Within DFT (PBEsol), Ca₂AsCl (P3m1, no. 156) is found to have an elastic constant C33 of 66.95 GPa and an elastic constant C44 of 3.77 GPa.
Within PBE0@PBE, scheelite SrWO4 (I41/a) is found to have a calculated band gap of 6.96 eV.